pyrite-type OsS2 (Pa-3), (001) surface, 11.2 Å film
functional: PBEsol
surface energy per unit area: 1.63 J m-2

monoclinic Ge1 Si1 Ti1 (P2/c), (001) face, 9.1 Å film
functional: PBE
surface energy per unit area: 1.60 J m-2

hexagonal Hf1 Mo1 N2 (P-6m2), (11-20) face, 8.8 Å film
functional: revPBE
remark: doubtful: it includes the strain energy of another functional's geometry
surface energy per unit area: 1.99 J m-2

trigonal Cu1 S2 Zn1 (P3m1), (11-20) face, 7.3 Å film
functional: PBE+D4
remark: doubtful: it includes the strain energy of another functional's geometry
surface energy per unit area: 0.69 J m-2

monoclinic Ge1 S2 Sn1 (Cm), (010) face, 7.8 Å film
functional: LDA
surface energy per unit area: 0.35 J m-2

TiNbO4 (I-4m2), (100) surface, 5.9 Å film
functional: PBEsol
surface energy per unit area: 0.81 J m-2

tetragonal Ge1 Ni1 Pt1 Si1 (P4mm), (110) face, 9.5 Å film
functional: PET-OMat-S (machine-learned potential)
surface energy per unit area: 0.68 J m-2

trigonal Mg2 O3 Zn1 (P-3m1), (10-10) face, 5.2 Å film
functional: rigid-ion Morse (force field)
surface energy per unit area: 2.55 J m-2

monoclinic Al1 Ga1 (C2/m), (100) face, 18.9 Å film
functional: r²SCAN
remark: doubtful: it includes the strain energy of another functional's geometry
surface energy per unit area: 0.65 J m-2

BaSi2 (P6/mmm), (11-20) surface, 16.4 Å film
functional: PBE+D3(BJ)
remark: doubtful: it includes the strain energy of another functional's geometry
surface energy per unit area: 0.54 J m-2

rhombohedral Al3 Ga1 P2 Sb2 (R3m), (11-20) face, 10.4 Å film
functional: PET-OMAD-S (machine-learned potential)
surface energy per unit area: 0.58 J m-2

orthorhombic RuB2, (100) face, 5.7 Å film
functional: PET-OMAD-S (machine-learned potential)
surface energy per unit area: 2.76 J m-2